First-principles data

| compound | symmetry | system | theory | result |
|---|---|---|---|---|
| Pb2SnS3 | Pmmn | (001) biaxial strain, ε = -1% | DFT (PBEsol) | strain energy 2.698 meV/atom; mean in-plane normal stress in the tension-positive convention -1.709 GPa |
| Ba2ZnSeO6 | Fm-3m | uniaxial strain ε = +2.4% along [001] | BEEF-vdW | strain energy 0.887 meV/atom; σ (uniaxial, tension positive) 1.105 GPa |
| BaLaCuS2Se | Cmcm | (100) plane strained biaxially by +3%, remaining dimensions unchanged | SevenNet-l3i5 (machine-learned potential) | strain energy 13.13 meV/atom; mean in-plane normal stress in the tension-positive convention 2.427 GPa |
| Bi4Te4SeS | P2/m | uniaxial strain ε = -2.25% along [010] | rev-vdW-DF2 | strain energy 2.918 meV/atom; σ (uniaxial, tension positive) -1.282 GPa |
| In6AlAs6P | R3m | (0001) biaxial strain, ε = -3% | DFT (PBEsol) | strain energy 19.68 meV/atom; mean in-plane normal stress in the tension-positive convention -4.012 GPa |
| Sr3WO6 | C2/m | (010) plane strained biaxially by +2%, remaining dimensions unchanged | SevenNet-l3i5 (machine-learned potential) | strain energy 9.012 meV/atom; mean in-plane normal stress in the tension-positive convention 4.420 GPa |
| SrGaSiH | P3m1 | (10-10) biaxial strain, ε = +1.2% | rev-vdW-DF2 | strain energy 1.732 meV/atom; mean in-plane normal stress in the tension-positive convention 1.276 GPa |
| NaLi2Rh3S6 | R-3 | uniaxial strain ε = +1.6% along [0001] | SevenNet-l3i5 (machine-learned potential) | strain energy 0.954 meV/atom; σ (uniaxial, tension positive) 1.113 GPa |
| La2Pd4Al3Si | P-4m2 | (100) biaxial strain, ε = +1.6% | r2SCAN+SOC | strain energy 5.010 meV/atom; mean in-plane normal stress in the tension-positive convention 2.701 GPa |
| GaAlS3 | Cmc21 | -2.25% biaxial strain in the (010) plane, other dimensions held | r2SCAN+D3(BJ) | strain energy 13.67 meV/atom; mean in-plane normal stress in the tension-positive convention -5.105 GPa |
| PbSn4Se5 | C2/m | -1.2% biaxial strain in the (001) plane | DFT (PBEsol) | strain energy 2.627 meV/atom; mean in-plane normal stress in the tension-positive convention -1.298 GPa |
| anatase TiO2 | I4_1/amd | uniaxial strain ε = -1% along [100] | MACE-MPA-0 (machine-learned potential) | strain energy 0.614 meV/atom; σ (uniaxial, tension positive) -1.641 GPa |
| Sn3Ge2 | Cm | +2.4% shear strain between [100] and [010] | PET-MAD-S 1.6 (machine-learned potential) | strain energy 0.775 meV/atom; shear stress 0.412 GPa |
| Pd6Se | R-3m | +2% uniaxial strain along [1-100] | r2SCAN meta-GGA | strain energy 0.004 meV/atom; σ (uniaxial, tension positive) 0.012 GPa |
| Sr5CaO6 | C2/m | (010) biaxial strain, ε = -2% | DFT (PBEsol) | strain energy 8.704 meV/atom; mean in-plane normal stress in the tension-positive convention -4.197 GPa |
| NaInO2 | R-3m | -2.4% axial strain along [1-100] at fixed cross-section | DFT (PBEsol) | strain energy 5.108 meV/atom; σ (uniaxial, tension positive) -5.618 GPa |